Simulation summary

amorphous Ge19In16As5Se60 was studied in r²SCAN+rVV10 (remark: a learned potential made the glass), where its specific heat capacity in the harmonic approximation at 100 K equals 0.212 J/(g K), its specific heat capacity in the harmonic approximation at 150 K equals 0.251 J/(g K), its specific heat capacity in the harmonic approximation at 200 K equals 0.270 J/(g K), its specific heat capacity in the harmonic approximation at 250 K equals 0.280 J/(g K), its specific heat capacity in the harmonic approximation at 300 K equals 0.285 J/(g K) and its specific heat capacity in the harmonic approximation at 400 K equals 0.291 J/(g K).